Calculations on Na replacing Ga in GaAl<sub>3</sub>P<sub>4</sub> (P-43m) (ordered alloy, at the chemical-potential limit that minimizes the defect formation energy, μ_Na = -0.71 eV and μ_Ga = -0.74 eV referenced to the elements) with r2SCAN with HSE06 band edges (remark: not checked against measurements) yield a charge-state 0 formation energy (E<sub>F</sub> at the VB maximum) of 3.25 eV, a charge-state -2 formation energy (E<sub>F</sub> at the VB maximum) of 5.01 eV and a midgap formation energy of 2.70 eV.

With HSE, we obtain for Ti at an interstitial site in α-aluminum oxide (R-3c) (μ<sub>i</sub> = μ<sub>i</sub>(pure element) for every species) (remark: a lower state may be missing; a hybrid suits this metal reservoir poorly; not checked against measurements) a charge-state -2 formation energy (E<sub>F</sub> at the VB maximum) of 24.75 eV and a charge-state -4 formation energy (E<sub>F</sub> at the VB maximum) of 40.63 eV.

Calculations on Mo replacing Al in rhombohedral LAO (R-3c) (μ<sub>i</sub> = μ<sub>i</sub>(pure element) for every species) with HSE (remark: a hybrid suits this metal reservoir poorly; not checked against measurements) yield a charge-state -1 formation energy (E<sub>F</sub> at the VB maximum) of 9.93 eV.

Calculations on Au replacing Al in GaAl<sub>7</sub>N<sub>8</sub> (Cm) (ordered alloy, 2a site coordinated by 4 N at an average distance of 1.90 Å, under the growth conditions most favorable for this defect, Δμ_Au = -0.17 eV and Δμ_Al = -2.23 eV relative to the elemental phases) with r2SCAN with HSE06 band edges (remark: not checked against measurements) yield a charge-state +2 formation energy (E<sub>F</sub> at the VB maximum) of 5.01 eV, a charge-state +1 formation energy (E<sub>F</sub> at the VB maximum) of 5.22 eV, a charge-state 0 formation energy (E<sub>F</sub> at the VB maximum) of 6.51 eV, a charge-state -1 formation energy (E<sub>F</sub> at the VB maximum) of 8.65 eV, a charge-state -2 formation energy (E<sub>F</sub> at the VB maximum) of 11.55 eV and a midgap formation energy of 6.03 eV.

Calculations on B replacing O in MgZnO<sub>2</sub> (Pmc2<sub>1</sub>) (ordered alloy, Wyckoff position 2a, neighbors: 2 Mg + 2 Zn, mean distance 1.98 Å, optimal growth conditions for incorporation on this site, element-referenced chemical potentials B: -2.01 eV, O: -3.28 eV) with r2SCAN with HSE06 band edges (remark: the host itself is unstable; the chemical potentials are unsure; not checked against measurements) yield a charge-state +2 formation energy (E<sub>F</sub> at the VB maximum) of -0.01 eV and a charge-state +1 formation energy (E<sub>F</sub> at the VB maximum) of 2.85 eV.

Calculations on Sn on P's site in InAl3P4 (P-43m) (an ordered alloy, in the growth that favours it most, with chemical potentials relative to the elements of 0 eV for Sn and -0.76 eV for P) with r2SCAN with HSE06 band edges (remark: an unsure finite-size correction; not checked against measurements) yield a charge-state +3 formation energy (E<sub>F</sub> at the VB maximum) of 1.94 eV.

Calculations on S on Sb's site in Al2SbAs (P-4m2) (an ordered alloy, in the growth that favours it most, with chemical potentials relative to the elements of -2.1 eV for S and -0.48 eV for Sb) with r2SCAN+rVV10 with HSE06 band edges (remark: not checked against measurements) yield a charge-state +1 formation energy (E<sub>F</sub> at the VB maximum) of -0.25 eV, a charge-state -1 formation energy (E<sub>F</sub> at the VB maximum) of 2.56 eV and a midgap formation energy of 0.42 eV.

With r2SCAN with HSE06 band edges, we obtain for Rh replacing Al in luzonite Ga<sub>3</sub>AlAs<sub>4</sub> (P-43m) (ordered alloy, at the chemical-potential limit that minimizes the defect formation energy, μ_Rh = -1.3 eV and μ_Al = -1.03 eV referenced to the elements) (remark: not checked against measurements) a charge-state +2 formation energy (E<sub>F</sub> at the VB maximum) of 1.80 eV, a charge-state -1 formation energy (E<sub>F</sub> at the VB maximum) of 3.39 eV, a charge-state -2 formation energy (E<sub>F</sub> at the VB maximum) of 5.01 eV and a midgap formation energy of 2.55 eV.

Calculations on Ar at an interstitial site in Zn<sub>4</sub>SeS<sub>3</sub> (P-43m) (ordered alloy, at the chemical-potential limit that minimizes the defect formation energy, μ_Ar = 0 eV referenced to the element) with r2SCAN with HSE06 band edges (remark: a lower state may be missing; not checked against measurements) yield a charge-state +2 formation energy (E<sub>F</sub> at the VB maximum) of 2.58 eV, a charge-state +1 formation energy (E<sub>F</sub> at the VB maximum) of 3.69 eV, a charge-state 0 formation energy (E<sub>F</sub> at the VB maximum) of 4.57 eV, a charge-state -1 formation energy (E<sub>F</sub> at the VB maximum) of 7.83 eV, a charge-state -2 formation energy (E<sub>F</sub> at the VB maximum) of 11.01 eV and a midgap formation energy of 4.57 eV.

With r2SCAN+rVV10 with HSE06 band edges, we obtain for Au replacing Ge in cristobalite-like germanium diselenide (I-42d) (under the most favourable growth conditions for the dopant, Δμ_Au = -0.18 eV and Δμ_Ge = -0.9 eV relative to the elemental phases) (remark: not checked against measurements) a charge-state +3 formation energy (E<sub>F</sub> at the VB maximum) of 1.83 eV, a charge-state +2 formation energy (E<sub>F</sub> at the VB maximum) of 1.46 eV, a charge-state +1 formation energy (E<sub>F</sub> at the VB maximum) of 1.51 eV, a charge-state 0 formation energy (E<sub>F</sub> at the VB maximum) of 1.88 eV, a charge-state -1 formation energy (E<sub>F</sub> at the VB maximum) of 2.58 eV and a charge-state -2 formation energy (E<sub>F</sub> at the VB maximum) of 4.31 eV.

Calculations on Zn at an interstitial site in zinc blende GeSi (at the chemical-potential limit giving the lowest formation energy, Δμ(Zn) = 0 eV (elemental reference)) with r2SCAN with HSE06 band edges (remark: a lower state may be missing; not checked against measurements) yield a charge-state +2 formation energy (E<sub>F</sub> at the VB maximum) of 1.96 eV and a charge-state 0 formation energy (E<sub>F</sub> at the VB maximum) of 2.51 eV.

With r2SCAN+rVV10 with HSE06 band edges, we obtain for Si replacing Te in rhombohedral bismuth telluride (6c site with 3 Bi and 2 Te contacts averaging 3.36 Å, at the point in the growth window where the defect forms most readily, element-referenced μ(Si) = 0 eV and μ(Te) = -0.45 eV) (remark: not checked against measurements) a charge-state -2 formation energy (E<sub>F</sub> at the VB maximum) of 2.86 eV and a midgap formation energy of 2.02 eV.

Calculations on Fe on Ga's site in ZnInGaO4 (R3m) (with the pure elements as reservoirs) with HSE (remark: a hybrid suits this metal reservoir poorly; not checked against measurements) yield a charge-state +1 formation energy (E<sub>F</sub> at the VB maximum) of -0.13 eV.

Calculations on Au replacing Nb in B-niobium(V) oxide (C2/c) (μ<sub>i</sub> = μ<sub>i</sub>(pure element) for every species) with HSE (remark: a hybrid suits this metal reservoir poorly; not checked against measurements) yield a charge-state -2 formation energy (E<sub>F</sub> at the VB maximum) of 16.20 eV, a charge-state -3 formation energy (E<sub>F</sub> at the VB maximum) of 19.13 eV and a charge-state -4 formation energy (E<sub>F</sub> at the VB maximum) of 22.30 eV.

With r2SCAN with HSE06 band edges, we obtain for Rh replacing Hf in monoclinic hafnia (P2<sub>1</sub>/c) (under the most favourable growth conditions for the dopant, Δμ_Rh = -0.32 eV and Δμ_Hf = -8.85 eV relative to the elemental phases) (remark: an unsure finite-size correction; not checked against measurements) a charge-state -4 formation energy (E<sub>F</sub> at the VB maximum) of 17.61 eV and a charge-state -5 formation energy (E<sub>F</sub> at the VB maximum) of 22.60 eV.

With r2SCAN with HSE06 band edges, we obtain for W replacing Al in Al<sub>8</sub>SbAs<sub>7</sub> (F-43m) (ordered alloy, 16e Wyckoff site, As3Sb1 coordination, average bond length 2.49 Å, defect-favouring growth limit, μ_W = 0 eV and μ_Al = -0.54 eV referenced to the pure elements) (remark: not checked against measurements) a charge-state +3 formation energy (E<sub>F</sub> at the VB maximum) of 2.70 eV, a charge-state +2 formation energy (E<sub>F</sub> at the VB maximum) of 2.40 eV, a charge-state +1 formation energy (E<sub>F</sub> at the VB maximum) of 2.32 eV, a charge-state 0 formation energy (E<sub>F</sub> at the VB maximum) of 3.62 eV, a charge-state -1 formation energy (E<sub>F</sub> at the VB maximum) of 5.60 eV and a charge-state -2 formation energy (E<sub>F</sub> at the VB maximum) of 7.34 eV.

With r2SCAN with HSE06 band edges, we obtain for W on Al's site in Ga3AlP4 (P-43m) (an ordered alloy, in the growth that favours it most, with chemical potentials relative to the elements of 0 eV for W and -0.65 eV for Al) (remark: not checked against measurements) a charge-state -3 formation energy (E<sub>F</sub> at the VB maximum) of 9.90 eV and a midgap formation energy of 2.85 eV.

Calculations on Ag replacing Zr in monoclinic zirconium dioxide (P2<sub>1</sub>/c) (μ<sub>i</sub> = μ<sub>i</sub>(pure element) for every species) with HSE (remark: a hybrid suits this metal reservoir poorly; not checked against measurements) yield a charge-state +1 formation energy (E<sub>F</sub> at the VB maximum) of 12.05 eV.

With r2SCAN with HSE06 band edges, we obtain for Ir replacing Zn in MgZn<sub>7</sub>Se<sub>8</sub> (F-43m) (ordered alloy, Wyckoff position 4b coordinated by 4 Se atoms at 2.47 Å on average, in the growth limit that minimizes the defect formation energy, with Ir and Zn chemical potentials of 0 and -1.08 eV referenced to the pure elements) (remark: not checked against measurements) a charge-state +3 formation energy (E<sub>F</sub> at the VB maximum) of 1.33 eV, a charge-state +2 formation energy (E<sub>F</sub> at the VB maximum) of 1.24 eV, a charge-state +1 formation energy (E<sub>F</sub> at the VB maximum) of 1.63 eV, a charge-state 0 formation energy (E<sub>F</sub> at the VB maximum) of 2.47 eV, a charge-state -1 formation energy (E<sub>F</sub> at the VB maximum) of 4.73 eV and a charge-state -2 formation energy (E<sub>F</sub> at the VB maximum) of 7.95 eV.

Calculations on P at an interstitial site in hexagonal boron nitride (μ<sub>i</sub> = μ<sub>i</sub>(pure element) for every species) with HSE (remark: a lower state may be missing; not checked against measurements) yield a charge-state -3 formation energy (E<sub>F</sub> at the VB maximum) of 17.54 eV.

Calculations on Ir on Si's site in ZrSiO4 (I41/amd) (in the growth that favours it most, with chemical potentials relative to the elements of -0.66 eV for Ir and -7.11 eV for Si) with r2SCAN with HSE06 band edges (remark: not converged with the cell's size; not checked against measurements) yield a charge-state -3 formation energy (E<sub>F</sub> at the VB maximum) of 17.17 eV and a midgap formation energy of 3.68 eV.

With r2SCAN with HSE06 band edges, we obtain for P replacing O in paratellurite (tellurium dioxide) (under the most favourable growth conditions for the dopant, Δμ_P = -4.32 eV and Δμ_O = -1.58 eV relative to the elemental phases) (remark: not checked against measurements) a charge-state +3 formation energy (E<sub>F</sub> at the VB maximum) of -1.19 eV, a charge-state +2 formation energy (E<sub>F</sub> at the VB maximum) of 1.05 eV, a charge-state +1 formation energy (E<sub>F</sub> at the VB maximum) of 2.84 eV, a charge-state 0 formation energy (E<sub>F</sub> at the VB maximum) of 6.21 eV and a midgap formation energy of 4.92 eV.

Calculations on K replacing Ga in GaP (gallium phosphide) (μ<sub>i</sub> = μ<sub>i</sub>(pure element) for every species) with HSE (remark: not converged with the cell's size; not checked against measurements) yield a charge-state 0 formation energy (E<sub>F</sub> at the VB maximum) of 4.50 eV.

With r2SCAN with HSE06 band edges, we obtain for Se replacing S in zinc blende cadmium sulphide (under the most favourable growth conditions for the dopant, Δμ_Se = 0 eV and Δμ_S = -0.08 eV relative to the elemental phases) (remark: not checked against measurements) a charge-state +2 formation energy (E<sub>F</sub> at the VB maximum) of 0.52 eV, a charge-state 0 formation energy (E<sub>F</sub> at the VB maximum) of 0.04 eV and a midgap formation energy of 0.04 eV.